{"compound": "Sc₄Ga₄Ti₇GeNb₄Sb₄O₄₈", "space_group": "Cm", "system": "(110) face", "method": "r2SCAN", "surface energy [J/m2]": 1.09}
{"compound": "ZrNi₂BeBC", "space_group": "I4mm", "system": "(107) face, treated as non-magnetic", "method": "r2SCAN", "surface energy [J/m2]": 2.20}
{"compound": "MgAlB₄", "space_group": "Cmmm", "system": "(131) face", "method": "r2SCAN", "surface energy [J/m2]": 1.96}
{"compound": "Hf₅Al₃N", "space_group": "P6₃/mcm", "system": "(10-12) face", "method": "r2SCAN", "surface energy [J/m2]": 2.10}
{"compound": "PbHfS₃", "space_group": "Cmcm", "system": "(011) face", "method": "r2SCAN+rVV10", "surface energy [J/m2]": 0.53}
{"compound": "Li₃SrN₃", "space_group": "P1", "system": "(021) face", "method": "r2SCAN", "remark": "may be polar", "surface energy [J/m2]": 0.72}
{"compound": "HfZrCu", "space_group": "I4mm", "system": "(103) surface", "method": "r2SCAN", "surface energy [J/m2]": 1.85}
{"compound": "WSeS", "space_group": "P-6m2", "system": "(0001) face", "method": "r2SCAN+rVV10", "surface energy [J/m2]": 0.18}
{"compound": "SrZrTeO₆", "space_group": "P312", "system": "(0001) face", "method": "r2SCAN", "surface energy [J/m2]": 0.78}
{"compound": "CsYFe₄As₄", "space_group": "P4/mmm", "system": "(001) face", "method": "r2SCAN", "surface energy [J/m2]": 0.32}
{"compound": "CaY₃BiSe₃", "space_group": "Pm-3m", "system": "(100) face", "method": "r2SCAN+rVV10", "surface energy [J/m2]": 0.57}
{"compound": "Pt₅Te₆", "space_group": "R-3m", "system": "(0001) face", "method": "r2SCAN+rVV10", "surface energy [J/m2]": 0.34}
{"compound": "NbSiO4", "space_group": "I41/amd", "system": "(310) surface", "method": "r2SCAN", "surface energy [J/m2]": 1.04}
{"compound": "Zn₂BeTe₃", "space_group": "Cc", "system": "(22-1) face", "method": "r2SCAN", "surface energy [J/m2]": 0.48}
{"compound": "TaO", "space_group": "Pm-3m", "system": "(111) face", "method": "r2SCAN", "surface energy [J/m2]": 2.41}
{"compound": "Cd₂ZnGaSi₂As₅S", "space_group": "P1", "system": "(1-10) face", "method": "r2SCAN", "surface energy [J/m2]": 0.56}